{"compound": "TlAlF4 (thallium tetrafluoroaluminate)", "space_group": "I4/mcm, no. 140", "system": "(110) biaxial strain, ε∥ = +1.5%, ε⊥ = 0", "method": "PW91", "electron effective mass m* [m₀]": 0.54}
{"compound": "CdHgSSe", "space_group": "P3m1, no. 156", "method": "PET-OMAD-S+D3(BJ) (machine-learned potential)", "elastic tensor component C44 [GPa]": 9.22, "Poisson's ratio (Voigt–Reuss–Hill average)": 0.409, "polycrystalline longitudinal elastic wave velocity vl [km s⁻¹]": 3.337, "polycrystalline shear wave velocity [km s⁻¹]": 1.310, "ΘD (elastic) [K]": 149.5}